2D NbOCl<sub>2</sub> (monolayer, NbOI<sub>2</sub> prototype), ε = +4% along the halide-bridged direction, metal-oxygen chain axis held fixed, relaxed from a polar initial structure; DFT-LDA (remark: not checked against measurements); 2D stress along the metal-oxygen chain axis (positive if tensile) 0.26 N/m; 2D stress along the halogen-bridged axis (positive if tensile) 2.55 N/m